Compound	Space group	Case	Functional	Remark	Result
MoP2	Cmc21	In substituting for Mo, 1 in 12	r²SCAN+rVV10	-	D(E) averaged from about 0.4 eV below to about 0.4 eV above E_F 0.225 states/eV per atom
In4 Pd2 Sc3	P-6, #174	-	mBEEF	-	D(E) averaged from about 0.4 eV below to about 0.4 eV above E_F 0.389 states/eV per atom
V3Al2C	P4132	B substituting for C, 1 in 4	HSE06	-	D(E) averaged from about 0.4 eV below to about 0.4 eV above E_F 0.359 states/eV per atom
Ba2Ag4Bi3Sb	C222	Mn substituting for Bi (5-fold site), 1 in 9	HSE06	-	D(E) averaged from about 0.4 eV below to about 0.4 eV above E_F 0.235 states/eV per atom; electron spin polarization in an energy window around E_F 1.17 %; net magnetic moment of the simulation cell (spin only) 5.038 Bohr magnetons; largest on-site spin moment 4.720 Bohr magnetons
Ag5 O6 Pb2	P-31m, #162	substitutional As on the Pb site, 25% As	LDA	-	D(E) averaged from about 0.4 eV below to about 0.4 eV above E_F 0.086 states/eV per atom
Au4 Hf1 Mn1	P4/mmm, #123	substitutional W on the Hf site, 1 in 4	BEEF-vdW	-	D(E) averaged from about 0.4 eV below to about 0.4 eV above E_F 0.443 states/eV per atom; electron spin polarization in an energy window around E_F 7.75 %; net magnetic moment of the simulation cell (spin only) 17.35 Bohr magnetons; largest on-site spin moment 4.019 Bohr magnetons
B1 indium monophosphide	-	substitutional Sn on the P site, 1 in 27	GAM	doubtful	D(E) averaged from about 0.4 eV below to about 0.4 eV above E_F 0.423 states/eV per atom
Al1 Nb1 Pd2	P4/mmm, #123	-	mBEEF	-	D(E) averaged from about 0.4 eV below to about 0.4 eV above E_F 0.589 states/eV per atom
Ni1 Rh2 Zn4	I4/mmm, #139	substitutional Al on the Zn site, 1 in 16	PBEsol	-	D(E) averaged from about 0.4 eV below to about 0.4 eV above E_F 0.260 states/eV per atom
Co2 Fe3 Ni4 Pt3	Pm, #6	-	HSE06	-	D(E) averaged from about 0.4 eV below to about 0.4 eV above E_F 0.241 states/eV per atom; electron spin polarization in an energy window around E_F -22.46 %; largest on-site spin moment 3.525 Bohr magnetons
Ag6 Nb1 Ta2	R-3m, #166	-	PBEsol	-	D(E) averaged from about 0.4 eV below to about 0.4 eV above E_F 0.368 states/eV per atom; Hill-averaged shear modulus G_H 69.99 GPa; modulus of elasticity (Hill average) 184.2 GPa; maximum phonon frequency at Γ (simulation cell) 209.9 1/cm; mixing energy relative to NbAg2 and TaAg2 in the P6/mmm structure -0.539 meV atom⁻¹; Poisson's ratio ν_H in the Hill approximation 0.316
C1 N4 Nb2 Ti3	C2/m, #12	-	r2SCAN	-	D(E) averaged from about 0.4 eV below to about 0.4 eV above E_F 0.392 states/eV per atom
Ag1 Pt2	I4/mmm, #139	-	HISS	-	D(E) averaged from about 0.4 eV below to about 0.4 eV above E_F 0.684 states/eV per atom
phi-AgIn2	-	substitutional Cr on the In site, 1 in 16	r2SCAN	-	D(E) averaged from about 0.4 eV below to about 0.4 eV above E_F 0.383 states/eV per atom; electron spin polarization in an energy window around E_F 1.46 %; net magnetic moment of the simulation cell (spin only) 4.372 Bohr magnetons; largest on-site spin moment 4.247 Bohr magnetons
Fe1 Ti3	Cmcm, #63	-	SG4	-	D(E) averaged from about 0.4 eV below to about 0.4 eV above E_F 1.331 states/eV per atom
Au1 Ta2	Fmmm, #69	substitutional Zr on the Ta site, 5.56% Zr	r²SCAN+SOC	-	D(E) averaged from about 0.4 eV below to about 0.4 eV above E_F 0.646 states/eV per atom
Al3 Ti2 Zn1	P63/mmc, #194	neutral Ti vacancy defect, 36-atom cell	vdW-DF2	-	D(E) averaged from about 0.4 eV below to about 0.4 eV above E_F 0.655 states/eV per atom
Fe5 Ga2 Mn5	C2/m, #12	substitutional Mo on the Fe site (next to 3 Fe, 3 Ga and 6 Mn), 20% Mo	r2SCAN	doubtful	D(E) averaged from about 0.4 eV below to about 0.4 eV above E_F 0.908 states/eV per atom; electron spin polarization in an energy window around E_F -19.69 %; net magnetic moment of the simulation cell (spin only) 22.57 Bohr magnetons; largest on-site spin moment 2.983 Bohr magnetons
Mo1 Rh1 Ti3 W1	I4/mmm, #139	-	WC	-	D(E) averaged from about 0.4 eV below to about 0.4 eV above E_F 1.010 states/eV per atom
Cu3Sn	P63/mmc	-	r2SCAN	-	D(E) averaged from about 0.4 eV below to about 0.4 eV above E_F 0.252 states/eV per atom
Ba4 Cu1 Pt7	Cmm2, #35	close pair	HSE06	-	D(E) averaged from about 0.4 eV below to about 0.4 eV above E_F 0.364 states/eV per atom
C2 Ta1 Zr1	P3m1, #156	-	r²SCAN+SOC	-	D(E) averaged from about 0.4 eV below to about 0.4 eV above E_F 0.249 states/eV per atom
V2Ti2MoC5	R3m	neutral Ti-on-V antisite (site 2 of 2), 40-atom cell	PBEsol	doubtful: the cells may differ in a second way, such as a distortion that only some of them made, so their differences needn't come from the stated change	D(E) averaged from about 0.4 eV below to about 0.4 eV above E_F 0.382 states/eV per atom
1T-PtSe2	P-3m1	Sn substituting for Pt, 1 in 9	rev-vdW-DF2	doubtful: it relaxed to a cell whose proportions differ from the given one's by over 8%	D(E) averaged from about 0.4 eV below to about 0.4 eV above E_F 0.270 states/eV per atom